Calculated properties

## o-HfO₂ (Pca2₁), complex formed by oxygen-site nitrogen and hafnium-site tantalum (NO–TaHf), charge +1, spin 1/2, on the O site with 3 Hf at a mean 2.10 Å, about C1 symmetry, nucleus: Ta with 1 N at 2.00 Å and 6 O at 2.02 to 2.15 Å, part of the defect, 2.0 Å from the atom with the most spin
DD-PBE0 on HSE06 geometries results
remark: transition-metal guests' couplings missed their lab check; the PAW potential made test molecules' isotropic parts too large; the electron may be partly the host's own; the isotropic part lacks core polarization
Fermi contact term of the ¹⁸¹Ta hyperfine coupling: -78.4 MHz

## α-Al₂O₃ (R-3c), tantalum at an interstitial site (Taᵢ), charge -1, spin 1, about C1 symmetry, nucleus: Ta with 5 O at 2.14 to 2.23 Å and 2 Al at 2.34 Å, part of the defect and with the most spin
HSE06 results
remark: transition-metal guests' couplings missed their lab check; this charge is never the stable one; the ground state is unsure; much of the isotropic part may be the PAW potential's error; the PAW potential made test molecules' isotropic parts too large; the orbital term is left out, and may be large; the isotropic part lacks core polarization; in a test radical the isotropic part was over 25% off the all-electron value
Fermi contact term of the ¹⁸¹Ta hyperfine coupling: -191 MHz